Computed values

tetragonal Hf0.5Zr0.5O2 (P42/nmc), polar-phase (101) in-plane lattice, ε∥ = +3%, this phase in its lowest-energy epitaxial orientation, single quasirandom Hf16Zr16O64 supercell
functional: r2SCAN+rVV10
remark: the tetragonal cell is distorted, and is tetragonal only on average
mean Born effective charge of Hf: 5.21 e
mean Born effective charge of Zr: 5.31 e
mean Born effective charge of O: -2.63 e